Simulation summary

H/Si(001)-(2×1), reaction Si2H6(g) + H* → SiH3* + SiH4(g) (exchange with a surface group; the molecule's Si atom gives one of its own H atoms to the leaving group, and takes the surface's) at a surface Si atom, lateral cell area of 2.36 nm² by r²SCAN+rVV10 → Si-Si distance at the transition state (a bond that the reaction forms) 3.10 Å, Si-H distance at the transition state (a bond that the reaction forms, shorter of two) 1.57 Å, Si-H distance at the transition state (a bond that the reaction forms, longer of two) 2.25 Å, Si-Si distance at the transition state (a bond that the reaction breaks) 2.58 Å, Si-H distance at the transition state (a bond that the reaction breaks, shorter of two) 1.51 Å, Si-H distance at the transition state (a bond that the reaction breaks, longer of two) 1.80 Å